Computed values

rev-vdW-DF2 run on reaction CoCp(CO)2(g) + 12 H2O(g) → Co(s) + 7 CO2(g) + 29/2 H2(g) (remark: this method missed its lab check, putting depositions too far uphill) finished: E_elec(products) − E_elec(reactants) = 4.13 eV, Δ_rG at 200 °C, p_i = 1 bar for every gas = -2.45 eV, Δ_rG at 300 °C, p_i = 1 bar for every gas = -3.30 eV, Δ_rG at 400 °C, p_i = 1 bar for every gas = -4.19 eV
rev-vdW-DF2 run on reaction 27 HfSi(s) + Hf(CH3O)(MeCp)2(CH3)(g) → 27/2 HfSi2(s) + 1/2 HfO2(s) + 14 HfC(s) + 10 H2(g) (remark: this method missed its lab check, putting depositions too far uphill) finished: E_elec(products) − E_elec(reactants) = -8.30 eV, Δ_rG at 200 °C, p_i = 1 bar for every gas = -15.60 eV, Δ_rG at 300 °C, p_i = 1 bar for every gas = -16.57 eV, Δ_rG at 400 °C, p_i = 1 bar for every gas = -17.59 eV
optB88-vdW//rev-vdW-DF2 run on reaction Ir(hfac)(CO)2(g) + 5/2 H2(g) → Ir(s) + 2 CF3CHO(g) + 2 CO(g) + CH4(g), hfac: hexafluoroacetylacetonate (remark: this method missed its lab check, putting depositions too far uphill) finished: E_elec(products) − E_elec(reactants) = 1.00 eV, Δ_rG at 200 °C, p_i = 1 bar for every gas = -0.43 eV, Δ_rG at 300 °C, p_i = 1 bar for every gas = -0.76 eV, Δ_rG at 400 °C, p_i = 1 bar for every gas = -1.08 eV
RPBE//rev-vdW-DF2 run on the reaction 2 MoOCl4(g) + 9/4 (CH3)3CNH2(g) → Mo2N(s) + CH3C(CH2)CH3(g) + 5/4 CH3C(CH2)NH2(g) + 3/4 CO2(g) + 1/2 CO(g) + 8 HCl(g) (remark: this method missed its lab check, putting depositions too far uphill) finished: E_elec(products) − E_elec(reactants) = 5.35 eV, Δ_rG at 200 °C, p_i = 1 bar for every gas = -0.49 eV, Δ_rG at 300 °C, p_i = 1 bar for every gas = -1.51 eV, Δ_rG at 400 °C, p_i = 1 bar for every gas = -2.53 eV
optB88-vdW//rev-vdW-DF2 run on reaction Cu(hfac)(vtms)(g) + [AlI3]2(g) + 2 H2(g) → CuAl(s) + Al(hfac)I2(g) + vtms(g) + 4 HI(g), hfac: hexafluoroacetylacetonate, vtms: vinyltrimethylsilane, SiC5H12 (remark: this method missed its lab check, putting depositions too far uphill) finished: E_elec(products) − E_elec(reactants) = 2.60 eV, Δ_rG at 200 °C, p_i = 1 bar for every gas = 0.96 eV, Δ_rG at 300 °C, p_i = 1 bar for every gas = 0.65 eV, Δ_rG at 400 °C, p_i = 1 bar for every gas = 0.35 eV
r2SCAN+rVV10//rev-vdW-DF2 run on gas–solid reaction Ti(CH₃)Cl₃(g) + 4 SiH₂Cl₂(g) → TiSi₂(s) + 2 SiCl₂(g) + CH₄(g) + 7 HCl(g), written per Ti(CH₃)Cl₃ molecule (remark: this method missed its lab check, putting depositions too far uphill) finished: E_elec(products) − E_elec(reactants) = 7.95 eV, Δ_rG at 200 °C, p_i = 1 bar for every gas = 4.86 eV, Δ_rG at 300 °C, p_i = 1 bar for every gas = 4.25 eV, Δ_rG at 400 °C, p_i = 1 bar for every gas = 3.64 eV
rev-vdW-DF2 run on reaction MoCp(CO)2(NO)(g) + 21/4 O2(g) → Mo(s) + 4 CO2(g) + 3 CO(g) + 1/2 N2(g) + 5/2 H2O(g) (remark: this method missed its lab check, putting depositions too far uphill) finished: E_elec(products) − E_elec(reactants) = -20.21 eV, Δ_rG at 200 °C, p_i = 1 bar for every gas = -22.75 eV, Δ_rG at 300 °C, p_i = 1 bar for every gas = -23.27 eV, Δ_rG at 400 °C, p_i = 1 bar for every gas = -23.79 eV
r2SCAN+rVV10//rev-vdW-DF2 run on the reaction Hf(CH3)2Cp2(g) + 2 SiH2Cl2(g) → HfSi(s) + 2 CpH(g) + SiHCl3(g) + 1/2 C2H4(g) + CH4(g) + HCl(g) (remark: this method missed its lab check, putting depositions too far uphill) finished: E_elec(products) − E_elec(reactants) = 1.48 eV, Δ_rG at 200 °C, p_i = 1 bar for every gas = -0.05 eV, Δ_rG at 300 °C, p_i = 1 bar for every gas = -0.38 eV, Δ_rG at 400 °C, p_i = 1 bar for every gas = -0.69 eV